| Crystal | Symmetry | Theory | Remark | Result | experiment |
|---|---|---|---|---|---|
| cubic SmRh(110) on top of cubic GeTe(110) | - | r2SCAN+rVV10 | this method failed a lab check: work of separation | work of separation 1.97 J/m² | - |
| tetragonal ZrO2(100) on top of tetragonal HfO2(100), fit 3 | - | r2SCAN+rVV10 | - | work of separation 3.58 J/m²; d_min (film–substrate) 2.07 Å; dipole-induced potential shift at the interface -0.241 eV | - |
| tetragonal InGaP2(100) [zincblende (110)]/tetragonal K2HgO2(001) junction | - | r2SCAN+rVV10 with HSE06 band edges | - | valence band offset (film relative to the substrate) -0.673 eV; conduction band offset (film relative to the substrate) -2.18 eV | - |
| cubic Nb(110) on top of tetragonal GeO2(100) | - | r2SCAN+rVV10 | this method failed a lab check: work of separation | work of separation 3.81 J/m² | - |
| hexagonal CdS(11-20) on top of hexagonal BN(0001) | - | r2SCAN+rVV10 | - | work of separation 0.251 J/m²; d_min (film–substrate) 3.28 Å; dipole-induced potential shift at the interface 0.277 eV | - |
| tetragonal KInTe2(110) on top of cubic Si(100) | - | r2SCAN+rVV10 | - | work of separation 0.519 J/m²; d_min (film–substrate) 2.62 Å; dipole-induced potential shift at the interface -2.42 eV | - |
| I4mm Pb2ZrTiO6(110) [perovskite (100)] on F-43m ZnSe(100) | - | r2SCAN+rVV10 | - | work of separation 1.08 J/m²; d_min (film–substrate) 1.89 Å | - |
| I41/amd Sn(101) on Pnma MoGe2(100) | - | r2SCAN+rVV10 | - | work of separation 2.12 J/m²; d_min (film–substrate) 2.74 Å; work function difference (film minus the substrate) -0.714 eV | - |
| junction between AlP and AlAs1−xPx (x = 0.0625), coherently strained to (001)-oriented GaAs | - | HSE06+SOC | - | conduction band offset (second layer relative to the first layer) 0.424 eV; valence band offset (first layer relative to the second layer) -0.324 eV; theoretical band gap E_g of the first layer 1.89 eV; theoretical band gap E_g of the second layer 1.99 eV | - |
| cubic BaF2(110) on top of orthorhombic MgB7(011) | - | r2SCAN+rVV10 | - | work of separation 0.935 J/m²; d_min (film–substrate) 1.90 Å; dipole-induced potential shift at the interface -1.83 eV | - |
| Ga2Si2O7 | C2/m | r2SCAN | - | mass per unit volume 4.47 g/cc; decomposition energy ΔE_d (compound minus competing phases) 60 meV per atom; energy of cohesion 5.71 eV/atom | - |
| PtTe2/WTe2 vdW heterojunction | - | r2SCAN+rVV10 | - | interlayer binding energy 15.7 meV/Å^2; interlayer separation 3.85 Å; interface dipole (ID) 0.136 eV | - |
| cubic Ta(110) deposited on orthorhombic ZnO2H2(001) | - | r2SCAN+rVV10 with HSE06 band edges | this method failed a lab check: a barrier's change between two metals on one substrate | Schottky barrier Φ_n 0.998 eV; Schottky barrier Φ_p 3.93 eV | - |
| orthorhombic AuSn4(010) on top of cubic YNiSb(110), fit 2 | - | r2SCAN+rVV10 | this method failed a lab check: work of separation | work of separation 1.41 J/m² | - |
| hexagonal WC(10-10) on top of tetragonal Cu2HgSiTe4(001) | - | r2SCAN+rVV10 | - | d_min (film–substrate) 2.09 Å; dipole-induced potential shift at the interface 0.838 eV | - |
| hexagonal TaS2(0001) on top of tetragonal Ba3In2O6(001) | - | r2SCAN+rVV10 | this method failed a lab check: work of separation | work of separation 0.507 J/m² | - |
| tetragonal HgI2(001) on top of tetragonal SnO2(100) | - | r2SCAN+rVV10 | - | work of separation 0.213 J/m²; d_min (film–substrate) 3.27 Å; dipole-induced potential shift at the interface -0.488 eV | - |
| cubic Si(111)/rhombohedral Ga2O3(0001) junction | - | r2SCAN+rVV10 with HSE06 band edges | - | valence band offset (film relative to the substrate) 4.32 eV; conduction band offset (film relative to the substrate) 0.803 eV | the interface of Si with Ga2O3 (amorphous): valence band offset = 3.5 eV (Si's edge is the higher, amorphous Ga2O3, by PLD, XPS Kraut method), conduction band offset = 0.2 eV (Ga2O3's edge is the higher, amorphous Ga2O3, by PLD, XPS Kraut method) |
| cubic GeTe(111)/rhombohedral Sb2Te2Se(0001) junction | - | r2SCAN+rVV10 with HSE06 band edges | - | valence band offset (film relative to the substrate) 0.525 eV; conduction band offset (film relative to the substrate) 0.600 eV | - |
| Cmcm FeAl6(001) on R-3m Bi2GeTe4(0001) | - | r2SCAN+rVV10 | this method failed a lab check: work of separation | work of separation 0.930 J/m² | - |
| tetragonal PbBrF(001) on top of cubic CrN(100) | - | r2SCAN+rVV10 | - | work of separation 0.509 J/m²; d_min (film–substrate) 2.87 Å; dipole-induced potential shift at the interface 0.210 eV | - |
| Ba6BiP3 | P2_1/m | an estimate of the branch point (r2SCAN+rVV10) | - | branch-point energy E_BP above the valence-band edge 0.16 eV | - |
| junction between InxGa1−xAs (x = 0.6875) and InxAl1−xAs (x = 0.0625), coherently strained to (001)-oriented In0.5Al0.5As | - | HSE06+SOC | - | conduction band offset (second layer relative to the first layer) 0.778 eV; valence band offset (first layer relative to the second layer) 0.417 eV; theoretical band gap E_g of the first layer 0.479 eV; theoretical band gap E_g of the second layer 1.67 eV | - |
| tetragonal BaTe3(001)/cubic TiNiSn(100) junction | - | r2SCAN+rVV10 with HSE06 band edges | - | valence band offset (film relative to the substrate) -0.493 eV; conduction band offset (film relative to the substrate) 0.294 eV | - |